Formula, Space group, System, Theory, Result
cubic ordered AlSb0.125As0.875, F-43m, "P_Al, ordered alloy, 16e Wyckoff site, mixed As3Sb1 coordination shell, average bond length 2.49 Å", DD-RSH-CAM, "shortest P–As separation, defect charge +2 2.38 angstrom; phosphorus displacement from the lattice site in the +2 charge state 0.03 angstrom; shortest P–As separation, defect charge +1 2.41 angstrom; phosphorus displacement from the lattice site in the +1 charge state 0.02 angstrom; shortest P–As separation, defect charge 0 2.44 angstrom; phosphorus displacement from the lattice site in the 0 charge state 0.09 angstrom"
cubic ordered AlSb0.75As0.25, P-43m, "P_Al, ordered phase of the alloy", hybrid DFT (HSE06), "shortest P–As separation, defect charge +2 2.44 angstrom; phosphorus displacement from the lattice site in the +2 charge state 0.02 angstrom; shortest P–Sb separation, defect charge +1 2.59 angstrom; phosphorus displacement from the lattice site in the +1 charge state 0.07 angstrom; shortest P–Sb separation, defect charge 0 2.57 angstrom; phosphorus displacement from the lattice site in the 0 charge state 0.20 angstrom"